DFT results

uncovered (0001) face of rhenium, N atom (in C2H6N; bonded to 2 C, and to 2 Re of the surface) of the adsorbed product of the step SiMe3(NMe2) → SiMe3* + NMe2*, adsorbed at an areal density of 0.95/nm² by PBEsol ΔSCF on r2SCAN+rVV10 geometries (remark: not checked against measurements; the product may have lower forms) => core-level N 1s binding-energy shift (relative to N bonded to 2 C and Si in gaseous SiMe3(NMe2), after adding the adsorbate-free surface's work function) -0.08 eV
rhombohedral perovskite AlLaO<sub>3</sub>, Ge<sub>La</sub> by r2SCAN with HSE06 band edges (remark: r2SCAN misplaces the host's 4f levels; the host's gap may be too narrow; this method missed its lab check) => (+1/-1) charge transition level above the VBM 2.01 eV, (+1/-1) charge transition level below the CBM 3.31 eV
Nb2N (diniobium nitride) [P-31m, no. 162], gold atom occupying a nitrogen lattice site, most favorable crystallographically distinct site, rich conditions limited only by the pure elements or spontaneous vacancies, no other intermetallics or compounds included by RPBE on r2SCAN geometries (remark: not checked against measurements) => dissolution energy of Au from bulk Au (Nb-rich) 4.95 eV, dissolution energy of Au from bulk Au (N-rich) 7.39 eV
reaction H<sub>2</sub>* + F* → HF* + H* on Mo(321) precovered with 10.8 F per nm², slab area 1.11 × 10⁻¹⁴ cm² per cell by harmonic transition-state theory on RPBE//rev-vdW-DF2 => lg(k<sub>f</sub>/s⁻¹) at 200 °C, site-normalised, unit coverages -0.9, lg(k<sub>f</sub>/s⁻¹) at 300 °C, site-normalised, unit coverages 1.0, lg(k<sub>f</sub>/s⁻¹) at 400 °C, site-normalised, unit coverages 2.3, log10(k<sub>rev</sub>/s⁻¹) at 300 °C, per site at unit coverages 4.0